First-principles data

[DFT (PBEsol)] monoclinic B2NP (Cm), under biaxial strain of +1.5% in the (001) plane: longest center-to-vertex distance in the B coordination polyhedron = 1.940 Å, out-of-plane strain ε_⊥ for the (001) orientation = -0.567 %
[DFT (PBEsol)] orthorhombic Y3ReB7 (Cmcm), under biaxial strain of -0.8% in the (001) plane: longest center-to-vertex distance in the B coordination polyhedron = 1.972 Å, out-of-plane strain ε_⊥ for the (001) orientation = 0.389 %
[DFT (PBEsol)] orthorhombic Y2FeCo3B4 (C222): longest center-to-vertex distance in the B coordination polyhedron = 1.994 Å
[rev-vdW-DF2] orthorhombic InB7N8 (Cmm2), at 4 GPa: longest center-to-vertex distance in the B coordination polyhedron = 1.537 Å, volumetric strain = -7.972 %
[DFT (PBEsol)] FeB-type MnB (Pnma), at 4.5 GPa: longest center-to-vertex distance in the B coordination polyhedron = 1.792 Å, volumetric strain = -1.563 %
[r2SCAN meta-GGA] monoclinic CoNi2B3 (C2/m), at 1.5 GPa: longest center-to-vertex distance in the B coordination polyhedron = 1.809 Å, volumetric strain = -0.514 %
[DFT (PBEsol)] InBAlN3 (P21), -2.4% uniaxial strain along [010]: longest center-to-vertex distance in the B coordination polyhedron = 1.621 Å, mean strain normal to the load axis = 0.614 %
[DFT (PBEsol)] orthorhombic WB4 (Immm), under biaxial strain of +1.5% in the (001) plane: longest center-to-vertex distance in the B coordination polyhedron = 1.946 Å, out-of-plane strain ε_⊥ for the (001) orientation = -0.326 %
[r2SCAN+D3(BJ)] monoclinic AlB3N4 (C2/m), at 6 GPa: longest center-to-vertex distance in the B coordination polyhedron = 1.516 Å, volumetric strain = -11.88 %
[DFT (PBEsol)] orthorhombic RuB2, [100] axis strained uniaxially by -1.6%: longest center-to-vertex distance in the B coordination polyhedron = 1.864 Å, mean strain normal to the load axis = 0.352 %
[PBE+D3(BJ)] AlB5P6 (Amm2), at 3 GPa: longest center-to-vertex distance in the B coordination polyhedron = 1.933 Å, volumetric strain = -7.658 %
[r2SCAN meta-GGA] CrB-type WB, [001] axis strained uniaxially by +0.75%: longest center-to-vertex distance in the B coordination polyhedron = 1.876 Å, mean strain normal to the load axis = -0.220 %